Relaxed structures from a DFT study of Co on Hf's site in HfSiO4 (I41/amd)

They can include metastable forms, forms that only their symmetry keeps from distorting, and reference structures, such as a clean host or a free molecule. Many lattices were held, and may come from another functional. Learned potentials proposed many of the starting structures, and made any amorphous part.

A supercell with the defect (1 Co, 29 Hf, 120 O and 30 Si atoms, net moment 5 μB), relaxed in HSE06:
180
Lattice="9.8718 3.2906 8.9562 3.2906 -9.8718 -8.9562 -3.2906 9.8718 -8.9562" pbc="T T T"
O 0.005 0.428 -16.701
Si 0.005 1.644 -15.635
O 1.218 -1.645 -15.257
O 1.219 1.646 -14.56
Hf 3.294 1.642 -14.171
O 3.295 -0.438 -13.761
O -0.003 3.727 -13.095
Si 3.29 -1.655 -12.683
Hf 0 1.647 -12.675
O 2.081 -4.999 -12.271
O 2.081 1.64 -12.264
O 4.508 1.639 -12.274
O 2.077 -1.662 -11.602
O 4.503 -1.662 -11.6
Si 3.292 -5.035 -11.175
Si 3.297 1.633 -11.188
Hf -0.004 4.943 -11.198
O -0.002 0.43 -10.784
O 6.586 0.43 -10.786
O -0.002 2.863 -10.784
O 6.564 2.854 -10.787
O 3.283 -6.241 -10.075
O 3.291 -3.788 -10.117
O 3.297 0.416 -10.11
O 3.299 2.851 -10.108
Hf 3.288 -1.679 -9.707
Si -0.001 1.646 -9.71
Si 6.582 1.642 -9.703
Hf 3.288 4.933 -9.689
Co 3.384 -8.229 -9.46
O 1.209 -1.661 -9.299
O 5.368 -1.654 -9.291
O 1.214 4.943 -9.294
O 5.397 4.933 -9.282
O -1.215 4.953 -9.298
O 5.37 -4.943 -8.616
O 1.215 1.644 -8.631
O 5.37 1.64 -8.62
O 7.793 1.642 -8.621
O -1.21 8.235 -8.618
Hf 3.287 -4.965 -8.221
Si 6.581 -1.645 -8.208
Hf 3.298 1.632 -8.212
Si -0.002 4.946 -8.215
Si 6.665 4.934 -8.243
O 3.291 -2.873 -7.81
O 3.287 -0.446 -7.803
O 3.291 3.721 -7.802
O 3.295 6.147 -7.803
O 3.294 -7.012 -7.747
O 6.584 -2.859 -7.126
O 6.581 -0.432 -7.127
O -0.002 3.728 -7.144
O 6.635 3.726 -7.147
O 6.633 6.144 -7.147
O 0.002 6.155 -7.129
Hf 0.005 1.644 -6.756
Hf 6.576 -4.937 -6.716
Si 3.29 -1.661 -6.723
Hf 6.588 1.65 -6.72
Si 3.296 4.934 -6.719
Hf -0.002 8.231 -6.717
O 2.074 -4.936 -6.305
O 4.505 -4.936 -6.3
O 2.083 1.641 -6.319
O 4.508 1.647 -6.309
O 8.659 1.645 -6.302
O 2.077 8.225 -6.305
O 4.505 8.221 -6.307
O 2.076 -1.661 -5.64
O 4.502 -1.651 -5.639
O 8.662 -1.641 -5.637
O 2.082 4.942 -5.637
O 4.513 4.933 -5.644
O 8.663 4.935 -5.604
Si 3.288 -4.934 -5.224
Hf 6.58 -1.641 -5.224
Si 3.293 1.645 -5.23
Si 9.873 1.646 -5.224
Hf 0.004 4.942 -5.226
Hf 6.586 4.937 -5.23
Si 3.292 8.223 -5.225
O 0.031 0.428 -4.864
O 0.033 2.86 -4.864
O 6.585 -6.151 -4.806
O 6.581 -3.722 -4.808
O 6.574 0.435 -4.811
O 6.571 2.863 -4.817
O 0.001 7.004 -4.807
O 6.576 7.016 -4.815
O 3.285 -3.72 -4.142
O 9.872 -3.725 -4.14
O 3.282 0.432 -4.148
O 9.873 0.431 -4.142
O 3.281 2.858 -4.148
O 9.873 2.856 -4.138
O 3.289 7.01 -4.142
O 3.294 9.438 -4.143
Si 0.084 1.644 -3.809
Si 6.569 -4.936 -3.73
Hf 3.286 -1.641 -3.732
Hf 9.875 -1.642 -3.731
Si 6.567 1.651 -3.731
Hf 3.288 4.931 -3.729
Si 6.578 8.231 -3.733
O 1.211 -1.593 -3.314
O 5.366 -1.645 -3.322
O 7.794 -1.645 -3.323
O 1.211 4.884 -3.313
O 5.364 4.942 -3.322
O 7.791 4.942 -3.313
O 1.193 1.645 -2.68
O 7.783 1.651 -2.651
O 5.362 -4.938 -2.645
O 7.779 -4.937 -2.637
O 5.354 1.651 -2.646
O 5.366 8.239 -2.648
O 7.789 8.239 -2.649
Hf 9.812 -4.937 -2.207
Si 6.58 -1.645 -2.24
Hf 3.264 1.646 -2.226
Hf 9.864 1.642 -2.242
Si 6.574 4.949 -2.237
Hf 3.29 8.222 -2.236
O 3.288 -2.853 -1.83
O 9.852 -2.859 -1.831
O 3.296 -0.429 -1.829
O 9.872 -0.436 -1.834
O 3.295 3.723 -1.828
O 3.288 6.147 -1.826
O 6.583 -2.861 -1.158
O 6.578 -0.431 -1.158
O 6.573 3.734 -1.154
O 6.575 6.166 -1.157
O 6.583 10.368 -1.161
Hf 6.58 8.258 -0.752
Si 3.291 -1.64 -0.746
Si 9.868 -1.647 -0.748
Hf 6.567 1.651 -0.748
Si 3.289 4.934 -0.744
O 11.133 -4.937 -0.424
O 2.065 1.646 -0.351
O 4.486 1.647 -0.33
O 8.651 1.637 -0.343
O 4.504 8.233 -0.335
O 4.505 -1.644 0.335
O 8.655 -1.646 0.334
O 11.08 -1.646 0.333
O 4.503 4.939 0.339
O 8.657 4.938 0.327
Hf 6.58 -1.643 0.746
Si 3.266 1.647 0.749
Si 9.866 1.634 0.738
Hf 6.576 4.947 0.742
Hf 6.581 11.544 0.736
O 6.582 9.452 1.149
O 6.576 0.435 1.157
O 6.58 2.864 1.157
O 6.585 7.024 1.154
O 3.279 0.435 1.835
O 9.867 0.425 1.825
O 3.278 2.858 1.835
O 9.869 2.852 1.81
Hf 9.875 -1.653 2.232
Si 6.581 1.65 2.238
Si 6.584 8.239 2.234
O 7.8 4.939 2.649
O 5.368 4.938 2.653
O 7.796 1.646 3.321
O 5.371 1.651 3.324
O 7.798 8.235 3.319
Hf 9.875 1.636 3.728
Si 6.585 4.937 3.727
O 9.869 -0.426 4.146
O 6.583 3.726 4.817
Hf 6.588 1.64 5.227
O 8.663 1.705 5.643
O 8.561 4.933 6.056
Si 9.874 1.743 6.737
O 9.864 2.949 7.837
